Simulation summary

[optB88-vdW] TlLaI, neutral I_{Tl} in a sheet, 24-atom cell: theoretical width of the largest electronic gap close to E_F = 0.257 eV, theoretical highest occupied to lowest unoccupied eigenvalue gap = 0.000 eV